Calculated properties

Compound; Symmetry; Case; Method; Remark; Result
amorphous phase of InGaZnO4 (270 K/ps quench); -; Zn atom (bonded to 4 O at 1.91 to 2.03 Å), melt-quench model no. 6, without defects; LAK on r²SCAN geometries; "such values missed their lab check; a learned potential made the glass"; zinc-67 quadrupolar coupling C_Q 13.8 MHz
SiO2(101) (α-cristobalite, OSiMe3: 2.4 nm⁻², OH: 2.4 nm⁻²); -; "F atom (in C5H2F6O2; bonded to C; one of 6 alike) of reacted hexafluoroacetylacetone (enol) (turned into C6H5F6O2 (with CH3 from the slab, on Si)), adsorption density 0.61 nm⁻²"; PBEsol ΔSCF on r²SCAN+rVV10 geometries; "its lab check passed, but had no case like this; one of several forms of this termination; other products may be lower"; BE(F 1s) relative to E_vac of the surface prior to adsorption (single-line experimental calibration) 692.96 eV
gas-phase ion-pair formation e⁻ + BHMe2 → BHMe⁺ + CH3⁻ + e⁻; -; -; ωB97M-V//ωB97X-D3(BJ); not checked against measurements; thermodynamic energy threshold E_thr at 0 K 11.31 eV
Pbcn HfO2 (111) slab in vacuum (5 cation layers); -; 4.9 x 5.7 x 5.2 Å reference cell for hkl, uncovered surfaces; r²SCAN+rVV10; not checked against measurements; "cation layer 1 effective coordination number (layers numbered from the surface, mean of top and bottom) 4.9; cation layer 2 effective coordination number (layers numbered from the surface, mean of top and bottom) 5.9; cation layer 3 effective coordination number (layers numbered from the surface, mean of top and bottom) 5.9"
gas-phase dissociative electron attachment e⁻ + GaMe(tBu) → Ga(tBu) + CH3⁻; -; -; ωB97M-V//ωB97X-D3(BJ); not checked against measurements; thermodynamic energy threshold E_thr at 0 K 1.39 eV
reaction MoH2Cp2(g) + 2 SiH4(g) → MoSi2(s) + 2 CpH(g) + 4 H2(g); -; -; r²SCAN+rVV10//rev-vdW-DF2; this method missed its lab check, putting depositions too far uphill; "ΔE_el for the reaction -1.49 eV; reaction free energy at 200 °C with each gas at 1 bar -3.28 eV; reaction free energy at 300 °C with each gas at 1 bar -3.64 eV; reaction free energy at 400 °C with each gas at 1 bar -4.01 eV"
Mo; Im-3m; pair of substitutional titanium (replacing molybdenum) and interstitial hydrogen atoms, 108-site supercell, pair separation 3.61 Å, 1 common host neighbor, H coordinated by 4 Mo; r2SCAN meta-GGA; -; "V_rel(pair) − ΣV_rel(isolated defects) 0.0 Å3; maximum host-atom displacement 0.08 Å; net Bader charge of titanium 1.21 e; d_min(Ti-Mo) 2.73 Å; displacement of Ti from the ideal lattice site 0.00 Å; net Bader charge of hydrogen -0.53 e"
rutile SnO2 (221)[1-10] symmetric tilt grain boundary; -; -; HSE06 hybrid DFT; not checked against measurements; specific grain boundary energy 1.700 J m-2
nitrogen-on-oxygen substitutional defect in amorphous indium-gallium-zinc oxide (In:Ga:Zn molar ratio of 3:2:1); -; O site coordinated by one Ga (1.87 Å), two Zn (2.04, 2.09 Å) and one In (2.10 Å) in the pristine host; HISS; "a learned potential made the glass; not checked against measurements, and a related check on crystals missed; a single hole may be bound too weakly; one site in one model; includes a lasting rearrangement of the glass"; U_eff 0.05 eV
Si(110)-H surface (one H on each top Si atom) at an adsorbed HCl coverage of 3.2 per nm²; -; removal of one surface atom as SiHCl2(g), lateral cell area of 1.25 nm²; HSE06//r²SCAN+rVV10; "not checked against measurements; a rebuilt layer, which a real surface needn't reach; an upper bound"; minimum removal energy over the sites sampled, any ligands coming from the surface 2.48 eV
proton dissociation step [Co(C2H3N3)(H2O)5]^3+ <=> [Co(C2H3N3)(OH)(H2O)4]^2+ + H^+ in water; -; ligand, in any protonation state: 1,2,4-triazole; ωB97M-V/SMD//B3LYP-D4 with no outer waters and a literature proton hydration energy; "this method missed its lab check; the method's mean absolute error on like measurements is 4.1 log units"; "pKa value at 25 °C -5.8; Δ_rG° at 25 °C -33.2 kJ/mol"
gas-phase reaction CH3CHNC(CH3)NC(CH2)CH3 → CH3CHNC(CH3)NH + CH2CCH2; -; -; ωB97M-V//PBE0-D3(BJ); not checked against measurements; ΔH_r(T = 298 K) 133.9 kJ/mol
gas-phase ion-pair formation e⁻ + SnMe3(NH2) → SnMe2(NH2)⁺ + CH3⁻ + e⁻; -; -; B2GP-PLYP-D3(BJ)//ωB97X-D3(BJ); not checked against measurements; thermodynamic energy threshold E_thr at 0 K 9.00 eV
amorphous In-Ga oxide (In:Ga = 1:5); -; "O atom (bonded to 1 In and 2 Ga; 2.48 Å from the defect) at interstitial H (charge -1; as H on metal; nearest metals Ga at 1.7 Å, In at 2.3 Å, Ga at 2.5 Å, In at 2.8 Å and In at 3.1 Å)"; r2SCAN meta-GGA; "such values missed their lab check; a learned potential made the glass; usually not the lowest form at this charge"; "¹⁷O QCC (C_Q) 5.32 MHz; EFG asymmetry parameter η 0.26"
gaseous CaBr2; -; -; PBE0-D3(BJ); -; "dipole moment 0.01 D; energy of the highest occupied molecular orbital -7.89 eV; calculated HOMO-LUMO separation 5.67 eV; zero-point vibrational energy 3.5 kJ/mol; S° at T = 298 K 307 J/(mol K); calculated harmonic wavenumber of the strongest IR absorption band 355 cm^-1"
Co(acac)2 adsorbed on Co/Si-terminated CoSi2(110); -; acac: acetylacetonate; rev-vdW-DF2; this method missed its lab check on binding energies; "harmonic Gibbs free energy of adsorption at 10 Pa and 200 °C -1.44 eV; harmonic Gibbs free energy of adsorption at 10 Pa and 300 °C -1.10 eV; harmonic Gibbs free energy of adsorption at 10 Pa and 400 °C -0.76 eV"
amorphous mixed oxide of indium, gallium and zinc in the atomic proportions 2:2:1; -; "O atom (bonded to 1 In and 2 Ga; 2.83 Å from the defect) at interstitial H (charge -1; as a hydroxyl; nearest metals Zn at 2.2 Å, In at 2.5 Å, In at 2.6 Å, Ga at 2.7 Å and Zn at 2.7 Å)"; HSE06 on r²SCAN geometries; "such values missed their lab check; a learned potential made the glass; metals trap two of the electrons, and in HSE06 such forms are almost never as stable as charge +1; includes a lasting rearrangement of the glass"; ¹⁷O QCC (C_Q) 6.51 MHz
Cu; Fm-3m; freestanding 0.72-nm-thick (100)-oriented thin film, 4 atomic planes, ordered array of 7.8 F adatoms per nm² on the upper surface; r2SCAN meta-GGA; this method missed its lab check on elements' work functions; mean work function φ (upper and lower surfaces) 5.62 eV
amorphous mixed oxide of indium, gallium and zinc in the atomic proportions 1:3:2; -; Ga atom (bonded to 5 O at 1.85 to 2.11 Å), melt-quench model no. 3, without defects; r²SCAN with semicore states; "such values missed their lab check; a learned potential made the glass; the sign means little, as η is near 1"; ⁷¹Ga quadrupole coupling constant (C_Q) -15.4 MHz
the gas-phase dissociation TeO2Cl⁺ (rearranged) → TeO2 + Cl⁺; -; -; ωB97M-V//ωB97X-D3(BJ); "not checked against measurements; unsure, as CCSD(T) disagrees"; 0 K dissociation energy 4.83 eV
the reaction cyclo[C(CH2CH3)(SiH2)CHCHCHCH]* → (EtCp)* + SiH2* on Ru/Si-terminated CsCl-type RuSi(110); -; -; optB88-vdW//rev-vdW-DF2; not checked against measurements; ΔE of reaction with adsorbates at infinite separation 0.26 eV
BaZn2; C2/c; structure relaxed with r2SCAN, axes chosen so that a > b > c; HSE06 + Boltzmann transport with a constant mean free path; "not checked against measurements; in the main functional it relaxed into a higher symmetry"; "[ρ(B) − ρ(0)]/ρ(0) (orbital, B ⊥ J, mean of three axes, Bλ = 100 T nm) 3.7 %; [ρ(B) − ρ(0)]/ρ(0) (orbital, B ⊥ J, mean of three axes, Bλ = 1000 T nm) 87 %; orbital LMR at B × MFP = 100 T nm (mean of three axes) 2.0 %; orbital LMR at B × MFP = 1000 T nm (mean of three axes) 28 %"
Si0.5Ge0.5(100)-(2×1), with one H on each dimer atom, then modified (H replaced by F: 0.8 per nm²); -; recoil ejection of F from the surface, F knocked outward at 0° to the surface normal, starting 0.06 Å below the highest atom, 1 F-Si bond to the substrate, 1.22 nm² supercell at 0 K; r²SCAN molecular dynamics; "not checked against measurements; from the kinematics of one elastic head-on hit from behind, so not a sputtering threshold"; "minimum incident He ion energy to reach the recoil threshold 11.6 eV; minimum incident Ne ion energy to reach the recoil threshold 6.65 eV; minimum incident Ar ion energy to reach the recoil threshold 7.61 eV; minimum incident Kr ion energy to reach the recoil threshold 11.0 eV; minimum incident Xe ion energy to reach the recoil threshold 15.0 eV; incident e⁻ energy at the onset of ejection by direct momentum transfer 54.6 keV"
(Gd,Sc):ZrO2, tetragonal P42/nmc, 3.12% Gd plus 3.12% Sc cation-site substitution with compensating vacancies on 1.56% of O sites; -; σ = 0, single SQS configuration, Zr30GdScO63; HSE06 hybrid DFT; not checked against measurements; "short lattice constant of the pseudocubic cell 5.087 Å; median of the three pseudocubic lattice parameters 5.087 Å; largest of the three pseudocubic cell lengths 5.189 Å"
CO2_ad → CO_ad + O_ad on RhSi(011) (MnP-type, Si-terminated, axes b < a < c); -; -; rev-vdW-DF2; -; "d_TS(C-O), breaking bond 2.04 Å; ν‡ (magnitude of the imaginary frequency, fixed slab) 292 cm^-1; net adsorbate charge at the transition state from Bader analysis -1.32 e; E_ZPE(TS) − E_ZPE(IS) -0.05 eV"
Ru deposition on an Ru(0001) substrate by thermal ALD with sequential exposures to Ru(CO)5 and then (CH3)3CNH2; -; doses: 10 Pa for 2 s then 100 Pa for 10 s, with 5 s purges; a mean-field microkinetic model on rev-vdW-DF2 (worse than guessing on published processes); "this model missed its lab check; the model has no sink for the precursor's carbon, so any that stays limits growth; unlimited, CVD-like growth from an endless supply of gas, with solid C favoured; not yet steady"; net Ru growth per cycle at 100 °C 1.2 atoms/nm²
0.25 ML O(fcc)/Ir(111)-(2×2); -; "C atom (in C9H15Pt; bonded to H, 2 C and Pt, and to Ir of the surface) of the adsorbed product of the step Pt(MeCp)Me3 → C9H15Pt* + H* (Pt(MeCp)Me3 dissociates at a C-H bond of the ring's methyl), adsorption density 0.98 nm⁻²"; r²SCAN ΔSCF on r²SCAN+rVV10 geometries; "not checked against measurements; the product may have lower forms"; "core-level C 1s binding-energy shift (relative to C bonded to H, 2 C and Pt in gaseous Pt(MeCp)Me3, 1.43, 1.43 and 2.33 Å from its heavy neighbours, after adding the adsorbate-free surface's work function) 0.03 eV; initial-state part of the C 1s shift (relative to C bonded to H, 2 C and Pt in gaseous Pt(MeCp)Me3, 1.43, 1.43 and 2.33 Å from its heavy neighbours, after adding the adsorbate-free surface's work function) 2.06 eV; final-state (screening) part of the C 1s shift (relative to C bonded to H, 2 C and Pt in gaseous Pt(MeCp)Me3, 1.43, 1.43 and 2.33 Å from its heavy neighbours, after adding the adsorbate-free surface's work function) -2.03 eV"
SrSnO3 (perovskite); -; monodomain Pnma phase, (001) film biaxially strained by 0%, pseudocubic setting with a ≤ b, fixed-strain response at 0 K; DFT-LDA; not checked against measurements; "relative permittivity normal to the film between −1 and +1 MV/cm 15.6; out-of-plane polarization change ΔP_⊥ under an applied field of 1 MV/cm 1.30 μC/cm²; out-of-plane energy storage density at 1 MV/cm 0.65 J/cm³"
the aqueous cleavage of the Si-F bond of Si(OSiH3)3-F (a cluster model of fluorinated SiO2) by water (helped by NH3); -; 3 further explicit waters, etchant at 1 mol/L, associative path; ωB97M-V/SMD//B3LYP-D4; this method missed its lab check; "ΔE_elec of the reactant complex vs. separated reactants -38.3 kJ/mol; electronic energy of the first transition state (Si-O bond formation) relative to the separated reactants -27.7 kJ/mol; first-intermediate (adduct) electronic energy relative to the free reactants -37.8 kJ/mol; E_el(TS2, H transfer) − E_el(separated reactants) -34.4 kJ/mol; ΔE_elec of INT2 (adduct) vs. separated reactants -77.3 kJ/mol; relative electronic energy of TS3 (Si-F scission, separated reactants set to zero) -55.6 kJ/mol"
Sn_Ga with added H near the a-HfO2/a-InGa3Zn2O8 interface; -; distance from interface 1 into the amorphous InGa3Zn2O8: 1.4 Å; TASK; "one site in one model; shallow levels aren't counted; the passivant doesn't stay bonded at the defect; includes a wider rearrangement of the stack"; stable charge state across the a-InGa3Zn2O8 band gap 2 e
YNi4Si; Cmmm; r2SCAN structure, axes c < a < b; r²SCAN + Boltzmann transport with a constant relaxation time; this method missed its lab check on Hall coefficients for a constant mean free path; "295 K ordinary Hall coeff. (low field, B along a, − for electrons, + for holes) 0.271 ×10⁻¹⁰ m³/C; low-field ordinary Hall constant at 295 K for a field applied along the b direction (positive if hole-like) 0.183 ×10⁻¹⁰ m³/C; ordinary weak-field Hall coefficient at 295 K with the field along the c axis (negative for electron-like carriers) -0.571 ×10⁻¹⁰ m³/C; ordinary R_H at 295 K (low-field limit, directional average, negative if electron-like) -0.039 ×10⁻¹⁰ m³/C"
Al3Lu; Pm-3m; V_Lu center; PBEsol + transition-state theory with r²SCAN vibrations; "the same calculation in r2SCAN missed its lab check on diffusion in compounds; a lower path may exist"; lg D of the migrating defect, D in cm² s⁻¹, 300 °C -29.8